Simulation summary

Crystal, Case, Method, Remark, "E(q = 0, Req of q = -1) − E(q = 0, Req of q = 0) [eV]", "Huang–Rhys factor in charge state 0, starting from the geometry of charge state -1", "ħω_eff, charge state q = 0, along the 0/-1 configuration coordinate [meV]", "E(q = -1, Req of q = 0) − E(q = -1, Req of q = -1) [eV]", "Huang–Rhys factor in charge state -1, starting from the geometry of charge state 0", "ħω_eff, charge state q = -1, along the 0/-1 configuration coordinate [meV]"
diamond cubic silicon, "Cl-C pair (Clᵢ–C_Si), total magnetization (μB): 1 for q = 0, 0 for q = -1, metastable minimum for q = 0", HISS, it has rearranged away from the named sites; such values missed their lab check, 0.25, 15, 16, 0.29, 16, 19